Simulation summary

Calculations on LaIr4B4(001) surface (space group P42/n) (film thickness 4.0 Å) with DFT (r2SCAN) yield a γ_surf of 2.01 J/m².